First-principles data

Formula  System  Method  Remark  Result
α-cristobalite SiO2(101) with 4.9 single silanols per nm²  band of the O-H stretch of weakly hydrogen-bonded OH bonded to Si (one mode per cell) at the reacting site before the step O-H* + SiH2I2 → O-SiH2I* + HI, 1.6 nm² cell  rev-vdW-DF2  such values missed their lab check in r2SCAN+rVV10  band position (harmonic approximation) 3540 1/cm
Si(110) with adsorbed H covering the rest of the surface  band of the antisymmetric Si-H stretch of SiH2 bonded to Cl and Si (one mode per cell) at the reacting site after the step SiH2Cl2(g) → SiH2Cl* + Cl* (at two bonded surface atoms (bare Si and bare Si)), A_cell = 1.3 nm²  GGA-PBEsol  the product may have lower forms  band position (harmonic approximation) 2157 1/cm
β-Si3N4(0001) with 6.0 NH2/nm² and 6.0 NH/nm²  band of the twist of CH2 bonded to two C (one mode per cell) at the reacting site after the step N-H* + Si(nPr)Cl3 → N-Si(nPr)Cl2* + HCl, A_cell = 1.5 nm²  GGA-PBEsol  such values missed their lab check in r2SCAN+rVV10; the product may have lower forms  band position (harmonic approximation) 1275 1/cm
hydroxylated m-HfO2(-111) (2.3 terminal OH and 2.3 μ-OH per nm²)  band of the bend of OH bonded to Hf (one mode per cell) at the reacting site before the step O-H* + MoO2Cl2 → O-MoO2Cl* + HCl, A_cell = 1.3 nm²  GGA-PBEsol  such values missed their lab check in r2SCAN+rVV10  band position (harmonic approximation) 689 1/cm
C-type Y2O3  Y vacancy complexed with Al substituting for Y (V_Y–Al_Y), charge -3, C1 symmetry, local vibrational mode: the highest of 2 found about its light atoms, mainly a stretch of O-Al  RPBE at r2SCAN's lattice  its lab check passed, but had no case like this  harmonic wavenumber ν̃ 724 1/cm
hydroxyl-covered (0001) face of alpha-Al2O3 with 15.3 bridged OH groups/nm²  band of the symmetric Mo-F stretch of F bonded to Mo (mixed with the Al-O stretch of OH bonded to two Al; bend of OH bonded to two Al; one mode per cell) at the reacting site after the step O-H* + MoF6 → O-MoF5* + HF, A_cell = 1.4 nm²  r2SCAN+rVV10  such values missed their lab check in r2SCAN+rVV10; the product may have lower forms  band position (harmonic approximation) 693 1/cm
Al1 As1  Be substituting for Al (Be_Al), charge -1, Td symmetry, local vibrational mode: the only one, 3-fold degenerate  PBEsol at r2SCAN's lattice  -  harmonic vibrational frequency (64-site supercell, single k-point) 469 1/cm